DFT results

LAK on r²SCAN geometries predicts that an O atom (bonded to 3 Ga; 3.04 Å from the defect) at interstitial H (charge -1; as H on metal; nearest metals Zn at 1.6 Å, In at 2.1 Å, Ga at 2.3 Å, Ga at 2.9 Å and Ga at 3.0 Å) in InGaZnO4 quenched into the amorphous state at 270 K ps⁻¹ (remark: such values missed their lab check; a learned potential made the glass; usually not the lowest form at this charge) has a ¹⁷O NMR quadrupolar coupling parameter C_Q of 4.64 MHz.